Calculated properties

formula; system; method; remark; stable charge with the Fermi level at the VBM of amorphous Si3N4 [e]; stable charge with the Fermi level at the CBM of amorphous Si3N4 [e]
N vacancy near the interface of SiO2 on Si3N4 (model 2); 2.2 Å into the amorphous Si3N4 from interface 2, at a site bonded to 3 Si; r2SCAN meta-GGA; "one site in one model; shallow levels aren't counted"; 3; -1